Computed values

When a neutral Ir vacancy in ZrIrCo4 (F-43m) (24-atom cell) is calculated with WC, the average DOS within approximately ±0.4 eV of the Fermi level is 1.333 states/eV per atom, the spin polarisation in the vicinity of the Fermi level is -51.18 %, the cell spin magnetic moment is 22.65 Bohr magnetons and the largest atomic spin magnetic moment is 1.483 Bohr magnetons.
When Ag substituting for Pd (14-fold site) in Pd3Si (I-4) (8.33% Ag) is calculated with HISS, the average DOS within approximately ±0.4 eV of the Fermi level is 0.282 states/eV per atom.
We ran r²SCAN on W7Mo5 (C2/m) and found that its average DOS within approximately ±0.4 eV of the Fermi level is 0.495 states/eV per atom.
When a Pt dopant on a Pd site in rhombohedral YPdAu4 (R3m) (Pt doping level: 25%) is calculated with MS2, the average DOS within approximately ±0.4 eV of the Fermi level is 0.417 states/eV per atom.